{"compound": "HfTl2Br2I4", "space_group": "C2/m", "method": "DFT-r2SCAN", "atomic volume [Å³/atom]": 38.6}
{"compound": "ordered Hf0.25Ti0.75GaSb", "space_group": "I4mm", "method": "OFR2", "DOS within ~0.4 eV of EF [states/eV per atom]": 0.770, "excess enthalpy over a mechanical mixture of P4/nmm TiGaSb and P4/nmm HfGaSb [meV/atom]": 7.342}
{"compound": "BiN2F5", "space_group": "Immm", "system": "+2.4% [010]/[100] shear strain", "method": "HSE06+D3(BJ)", "wavenumber of the lowest-lying optical phonon at the Brillouin zone centre (negative if imaginary) [cm-1]": 38.05}
{"compound": "InCa2SbO6", "space_group": "C2/m", "method": "DFT-PBEsol", "transverse sound velocity vt of the polycrystalline aggregate [km/s]": 3.414, "ΘD (elastic) [K]": 488.4}
{"compound": "Ca2CdWO6", "space_group": "R3", "method": "DFT-r2SCAN", "crystallographic density Dx [g/cm3]": 5.979, "average nearest-neighbor distance ⟨dNN⟩ [Å]": 2.029, "unit-cell edge length a [Å]": 5.637, "average distance from the W site to its 6 nearest neighbors [Å]": 1.929}
{"compound": "ordered Zn0.5Mg0.5", "space_group": "R-3m", "method": "vdW-DF-cx", "calculated energy gap [eV]": 0.00, "measured": "Zn0.5Mg0.5 (oP4 (AuCd type), Pmma): band gap 0 eV (a metal, no gap)"}
{"compound": "CuPdZrMg", "space_group": "F-43m", "method": "DFT-HSE06", "remark": "doubtful: it includes the strain energy of another functional's geometry", "enthalpy of formation [eV/atom]": -0.47}
{"compound": "Ag2LaKI6", "space_group": "R3", "method": "DFT-r2SCAN", "enthalpy of formation [eV/atom]": -1.27}
{"compound": "Na2MgHgF6", "space_group": "R3", "system": "-1% uniaxial strain along [1-100]", "method": "HSEsol", "calculated energy gap [eV]": 4.93}
{"compound": "Ge3CO8", "space_group": "C2", "method": "MS-PBEl", "remark": "doubtful", "hole effective mass (harmonic mean over directions) [m_e]": 5.221}
{"compound": "SnSi5", "space_group": "I-4m2", "system": "with the lattice vectors of GeSi5", "method": "DFT-PBEsol", "calculated energy gap [eV]": 0.00}
{"compound": "AgIn", "space_group": "Amm2", "method": "DFT-r2SCAN", "remark": "doubtful", "DOS within ~0.2 eV of EF [states/eV per atom]": 0.352}
{"compound": "Hf2NaN3", "space_group": "P-3m1", "system": "biaxially strained by +0.5% in the (0001) plane", "method": "DFT-PBEsol", "remark": "without LO-TO splitting", "highest optical phonon frequency at Γ [cm-1]": 629}
{"compound": "Li2NaSb", "space_group": "Fm-3m", "method": "HSE12", "wavenumber of the lowest-lying optical phonon at the Brillouin zone centre (negative if imaginary) [cm-1]": 142.5}
{"compound": "Zn2SrRbKSe4", "space_group": "Cm", "method": "DFT-r2SCAN", "remark": "without LO-TO splitting", "highest optical phonon frequency at Γ [cm-1]": 236}
{"compound": "ordered Sc0.4In0.2Al0.4N", "space_group": "R3m", "method": "DFT-HSE06", "electron effective mass m* [m_e]": 0.50}
{"compound": "ordered CaHf0.5Zr0.5Sb0.5P1.5", "space_group": "Pm", "system": "under 1 GPa", "method": "SCAN+rVV10", "atomic volume [Å³/atom]": 22.2}
{"compound": "Li2NaSe8S", "space_group": "Imm2", "method": "PBEsol+D3(BJ)", "remark": "doubtful: it includes the strain energy of another functional's geometry", "excess enthalpy over a mechanical mixture of Imm2 NaLi2Se9 and Imm2 NaLi2S9 [meV/atom]": 16.56}
{"compound": "Al5AuZr", "space_group": "P4/mmm", "method": "DFT-PBEsol", "wavenumber of the lowest-lying optical phonon at the Brillouin zone centre (negative if imaginary) [cm-1]": 92.66, "300 K lattice-scattering resistivity in the basal plane [μΩ cm]": 41.97, "ρph(300 K) along c [μΩ cm]": 41.44, "λ": 0.742, "mean free path of electrons at 300 K [nm]": 4.517}
{"compound": "Ga2MnS2Se2", "space_group": "P1", "method": "DFT-PBEsol", "enthalpy of formation [eV/atom]": -0.57}
{"compound": "ordered In0.5Al0.5As0.75Sb0.25", "space_group": "R3m", "system": "under uniaxial strain of +2% in the [1-100] direction", "method": "DFT-r2SCAN", "remark": "without LO-TO splitting", "highest optical phonon frequency at Γ [cm-1]": 359}
{"compound": "HgMg2I4", "space_group": "R-3m", "method": "r2SCAN+rVV10", "remark": "without LO-TO splitting", "highest optical phonon frequency at Γ [cm-1]": 294}
{"compound": "Ti3VSi2", "space_group": "Cmmm", "method": "DFT-PBEsol", "remark": "without LO-TO splitting", "highest optical phonon frequency at Γ [cm-1]": 385}
{"compound": "ordered Mg0.5Hg0.5S", "space_group": "Cm", "method": "DFT-PBEsol", "atomic volume [Å³/atom]": 23.8}